DFT results

| compound | case | functional | remark | result |
|---|---|---|---|---|
| gaseous SiH2(NH2) | name: amidodihydridosilicon | ωB97M-V without VV10//ωB97X-D3(BJ) | not checked against measurements | mean static electronic polarizability 6.58 Å³ |
| amorphous 1:3:2 indium-gallium-zinc oxide | O atom (bonded to 2 Ga and 1 Zn; 2.63 Å from the defect) at an O vacancy holding one H (charge -1; as H on metal; the missing O was bonded to 1 In, 1 Ga and 2 Zn; nearest metals Ga at 1.5 Å, Zn at 1.9 Å, Zn at 2.6 Å, In at 2.7 Å and Ga at 3.6 Å) | r2SCAN | such values missed their lab check; a learned potential made the glass; it may ionize in a larger cell; metals trap two of the electrons, and in HSE06 such forms are almost never as stable as charge +1 | quadrupole coupling C_Q of ¹⁷O 4.96 MHz; field-gradient asymmetry η 0.35 |